Simulation summary

crystal & system & method & remark & ΔH_298 with respect to the isolated reactants [kJ/mol] \\
\hline
post-reactive complex for NbCl5 + AlI3 → NbCl4I + AlClI2 (ligand exchange, gas phase) & multiplicity = 1 & PBE0-D3(BJ)//ωB97X-D3(BJ) & not checked against measurements & -95.3 \\